DFT results

PET-MAD-S 1.6+D3(BJ) (machine-learned potential) run on trigonal ordered Na0.75Li0.25S (space group P-3m1, No. 164) (remark: without LO-TO splitting) finished: ω_max(Γ) = 440 cm⁻¹
PET-OMat-S (machine-learned potential) run on CuAu-type In0.5Ga0.5As, uniaxially strained by +3% along [110], zero transverse strain (remark: without LO-TO splitting) finished: ω_max(Γ) = 220 cm⁻¹
PET-OMat-S (machine-learned potential) run on Co7Ge2Si2 (space group P3m1) (remark: without LO-TO splitting) finished: ω_max(Γ) = 421 cm⁻¹
PET-OMAD-S (machine-learned potential) run on orthorhombic scandium tantalum indium arsenide (ScTaIn2As2) (space group F222, No. 22) (remark: without LO-TO splitting) finished: ω_max(Γ) = 306 cm⁻¹